compound; symmetry; case; functional; remark; result
tetragonal barium titanium oxide; P4mm; tetragonal perovskite structure, in tension along [100], other stresses relaxed; r2SCAN meta-GGA; "not checked against measurements; in r2SCAN the structure is unstable, or nearly so, even before it's strained; earlier instabilities weren't tested"; engineering strain at the peak of the tensile stress–strain curve 25 %
gaseous Si2HCl5; -; name: pentachlorodisilane; r²SCAN-D4//ωB97X-D3(BJ); -; adiabatic ionization energy 9.40 eV
Ba2ZrO4 member of the Ruddlesden-Popper homologous series; -; epitaxial (001) film at -2% misfit strain, I4/mmm symmetry, axes referred to the undistorted Ruddlesden-Popper cell, a ≤ b; PBEsol on r²SCAN+rVV10 geometries; this method missed its lab check; "high-frequency dielectric constant along a 4.56; ion-clamped dielectric constant along b 4.56; ε_∞ (E ∥ c) 4.61"
electron-attachment-induced NH2 loss from gas-phase Ta(NH2)3 giving Ta(NH2)2⁻; -; -; CCSD(T)//ωB97X-D3(BJ); not checked against measurements; 0 K thermochemical threshold energy 3.96 eV
hexagonal tungsten monocarbide; P-6m2; unsupported 1.17-nm-thick nanosheet with (11-20) faces, made, 8 monolayers; r2SCAN meta-GGA; "magnetic here, unlike the bulk, perhaps spuriously; functionals differ widely on its moments"; g(E_F), electronic density of states per atom at the Fermi level 0.215 states/(eV atom)
amorphous phase of InGaZnO4 (270 K/ps quench); -; "In atom (bonded to 5 O; 3.11 Å from the defect) at an O vacancy holding one H (charge +1; as H on metal; the missing O was bonded to 2 In and 1 Ga; nearest metals Ga at 1.9 Å, In at 2.3 Å, In at 2.6 Å, Zn at 2.8 Å and In at 3.1 Å)"; LAK on r²SCAN geometries; "such values missed their lab check, which had only other elements; a learned potential made the glass; the sign means little, as η is near 1"; ¹¹⁵In NQCC (C_Q) 411 MHz
(001)-oriented monoclinic HfO2 with an aminated surface of 3.8 NH2 bridges and 3.8 OH bridges per nm²; -; butanethiol adsorbed, supercell area of 1.06 nm²; r²SCAN+rVV10; the slab has a lower form; "shortest adsorbate–surface S–Hf distance (S of the adsorbate, Hf of the surface) 2.99 Å; shortest adsorbate–surface S–H distance (S of the adsorbate, H of the surface) 2.44 Å; sum of the Bader net atomic charges over the adsorbed molecule 0.04 e"
CuAu-I ordered InGaAs2; -; Si–H complex (Si_Ga–H_i), In and Ga in alternate (001) planes (the real alloy is mostly random), charge 0, atom: Si with 1 H at 1.52 Å and 4 As at 2.38 to 2.95 Å, part of the defect; r2SCAN meta-GGA; -; QTAIM atomic charge of Si in the ground state 1.52 e